crystal; system; functional; remark; mean bond distance of the stretching bonds [Å]; longitudinal Cartesian force constant between the bonded atoms [eV/Å²]; relative contribution of the named vibration to the band [%]
α-cristobalite SiO2(101) with 4.9 single silanols per nm²; "band of the C-C stretch of CH3 bonded to C (mixed with the skeletal bend at C bonded to three C and Hf; one mode per cell) at the reacting site after the step O-H* + Hf(MeCp)2Me(OMe) → O-Hf(MeCp)2(OMe)* + CH4, 1.6 nm² cell"; r2SCAN+rVV10; the product may have lower forms; 1.491; 22.3; 34